Calculated properties

K6CdTe4 in P63mc, no. 186, (21-30) facet | r2SCAN+rVV10 (remark: perhaps lowered by a distortion) | surface energy 0.3 J/m²
Na6ZnO4 in P63mc, no. 186, (11-20) facet | r2SCAN+rVV10 | surface energy 0.7 J/m²
Ti2V2C3 in C2/m, (101) surface | DFT (PBEsol) | surface energy 2.5 J/m²
K2GeSe3 in P-1, no. 2, (110) facet | r2SCAN+rVV10 | surface energy 0.2 J/m²
Ca2Pt2Sn in C2/c, no. 15, (110) facet | r2SCAN+rVV10 | surface energy 1.2 J/m²
Pu2Tl3 in I4/mmm, no. 139, (107) facet | DFT (r2SCAN) | surface energy 0.7 J/m²
ordered Al2CSe0.5S0.5 in I-4, no. 82, (102) facet | DFT (r2SCAN) | surface energy 1.6 J/m²
brannerite-type thorium titanate, (20-1) facet | DFT (r2SCAN) | surface energy 0.8 J/m²